Calculated properties

1. Cs2ThH2S4 (P-1): r2SCAN+SOC (remark: doubtful: it includes the strain energy of another functional's geometry) formation energy -1.41 eV per atom